cubic LiZn(110)/TiO2(110) [P4_2/mnm] junction, fit 2; r2SCAN+rVV10; shortest interfacial contact distance 1.82 Å; interface dipole potential -1.12 eV
P6/mmm YSi2(11-20) on F-43m GaAs(111)A, fit 3; r2SCAN+rVV10; shortest interfacial contact distance 2.58 Å